DFT results

crystal  symmetry  system  method  result
CaIn2Si2  C2/m  -  PBEsol  density of states within about 0.4 eV of the Fermi energy 0.178 states/eV per atom; highest Gamma-point phonon wavenumber of the calculated cell 303.1 cm-1
CaAg4Au  R3m  -  PBEsol  density of states within about 0.4 eV of the Fermi energy 0.391 states/eV per atom; VRH shear modulus G 31.50 GPa; Young's modulus (Voigt–Reuss–Hill average) 84.92 GPa; highest Gamma-point phonon wavenumber of the calculated cell 249.4 cm-1; ΔH_mix relative to CaAu5 (F-43m) and CaAg5 (F-43m) -28.29 meV per atom; Voigt-Reuss-Hill Poisson ratio ν_VRH 0.348
ScMo5  P4/mmm  -  PBEsol  density of states within about 0.4 eV of the Fermi energy 0.789 states/eV per atom
Ir2Cu3  C2/m  -  r2SCAN  density of states within about 0.4 eV of the Fermi energy 0.624 states/eV per atom; highest Gamma-point phonon wavenumber of the calculated cell 253.3 cm-1
Y2Ag3AuIn2  P-4m2  -  HSE06  density of states within about 0.4 eV of the Fermi energy 0.303 states/eV per atom; highest Gamma-point phonon wavenumber of the calculated cell 171.3 cm-1; ΔH_mix relative to YAg2In (Fm-3m) and YAu2In (Fm-3m) -6.736 meV per atom
Ge11C5  P3m1  -  vdW-DF-cx  density of states within about 0.4 eV of the Fermi energy 0.172 states/eV per atom
Y3Au2Zn  P4/mmm  -  HSE06  density of states within about 0.4 eV of the Fermi energy 0.513 states/eV per atom
Zr3AlC2  P63/mmc  on the lattice of Ti3AlC2  HSE06  density of states within about 0.4 eV of the Fermi energy 0.258 states/eV per atom
La2Y2PSbBi2  P2/m  -  rev-vdW-DF2  density of states within about 0.4 eV of the Fermi energy 0.224 states/eV per atom
Ti3C2Si MAX phase  -  -  LDA  density of states within about 0.4 eV of the Fermi energy 0.299 states/eV per atom
SrCuBr4  I4/mcm  -  PBEsol+SOC  density of states within about 0.4 eV of the Fermi energy 0.374 states/eV per atom; largest single-site spin moment (m_max) 0.289 μ_B; maximum absolute local orbital moment 0.008 μ_B
Sc6Se5S  P-62m  -  r2SCAN  density of states within about 0.4 eV of the Fermi energy 0.638 states/eV per atom; highest Gamma-point phonon wavenumber of the calculated cell 279.8 cm-1; ΔH_mix relative to ScS (P63/mmc) and ScSe (P63/mmc) 4.961 meV per atom
Hf3NbS8  P-3m1  -  rVV10  density of states within about 0.4 eV of the Fermi energy 0.347 states/eV per atom; VRH shear modulus G 26.75 GPa; Young's modulus (Voigt–Reuss–Hill average) 65.83 GPa; elastic constant C11 136.9 GPa; elastic constant C12 25.18 GPa; elastic constant C13 11.63 GPa
Ag3Sn  Pm-3m  -  r2SCAN  density of states within about 0.4 eV of the Fermi energy 0.316 states/eV per atom; highest Gamma-point phonon wavenumber of the calculated cell 148.1 cm-1
Pd5Sn7  I4mm  -4.5% uniaxial strain along [100], other dimensions held  PBEsol  density of states within about 0.4 eV of the Fermi energy 0.355 states/eV per atom; strain energy E_s 23.12 meV per atom; applied uniaxial stress (σ > 0 for tension) -8.399 GPa
Y2Ag2Sn  P2/m  -  LDA  density of states within about 0.4 eV of the Fermi energy 0.677 states/eV per atom
FeRu2Co3Ga6  C2/m  -  r2SCAN+rVV10  density of states within about 0.4 eV of the Fermi energy 0.640 states/eV per atom; ΔH_mix relative to FeCoGa2 (P4/mmm) and RuCoGa2 (P4/mmm) 29.81 meV per atom
Ti2CoPtNi2Zn2  C222  -  optPBE-vdW  density of states within about 0.4 eV of the Fermi energy 0.566 states/eV per atom; ΔH_mix relative to TiPtNiZn (I-4m2) and TiCoNiZn (I-4m2) 12.34 meV per atom
ordered NbMo0.5W0.5  Ama2  -  vdW-DF3-opt2  density of states within about 0.4 eV of the Fermi energy 0.978 states/eV per atom; ΔH_mix relative to Nb3W (Pm-3n) and Mo3W (Pm-3n) -19.99 meV per atom
Ba4Sr6PdPt  C2/m  -  r2SCAN  density of states within about 0.4 eV of the Fermi energy 0.959 states/eV per atom; highest Gamma-point phonon wavenumber of the calculated cell 139.6 cm-1; ΔH_mix relative to Ba2Sr3Pd (Immm) and Ba2Sr3Pt (Immm) -0.892 meV per atom
Ta2TiMo9  Immm  -  vdW-DF-C09  density of states within about 0.4 eV of the Fermi energy 0.557 states/eV per atom
BaSr2Ca3  P4/mmm  -  mBEEF  density of states within about 0.4 eV of the Fermi energy 1.379 states/eV per atom
RhAu  P4/mmm  -  LDA+SOC  density of states within about 0.4 eV of the Fermi energy 1.493 states/eV per atom; largest single-site spin moment (m_max) 0.000 μ_B
Zr6ScGa2C3  C2/m  -  HISS  density of states within about 0.4 eV of the Fermi energy 0.486 states/eV per atom
ScZrIn  Cmcm  -  PBEsol  density of states within about 0.4 eV of the Fermi energy 1.195 states/eV per atom
ordered Mg0.75Zn1.25Ge  P-43m  -  r2SCAN-L  density of states within about 0.4 eV of the Fermi energy 0.135 states/eV per atom
FeCu3  P4/mmm  -  PBEsol+SOC  density of states within about 0.4 eV of the Fermi energy 1.037 states/eV per atom; largest single-site spin moment (m_max) 2.676 μ_B; maximum absolute local orbital moment 0.086 μ_B
TaNi2Al3  P4/mmm  -  PBEsol  density of states within about 0.4 eV of the Fermi energy 0.417 states/eV per atom
InGa5P3Bi3  P3m1  -  PBEsol  density of states within about 0.4 eV of the Fermi energy 0.208 states/eV per atom
hexagonal Ni3In  -  -  r2SCAN  density of states within about 0.4 eV of the Fermi energy 0.820 states/eV per atom; spin polarization near E_F -45.77 %; largest single-site spin moment (m_max) 0.328 μ_B
Zr6Al2GaC3  C2/m  -3% biaxial strain in the (001) plane, other dimensions held  MS0  density of states within about 0.4 eV of the Fermi energy 0.376 states/eV per atom
Ta3As5  Cmcm  -  rev-vdW-DF2  density of states within about 0.4 eV of the Fermi energy 0.482 states/eV per atom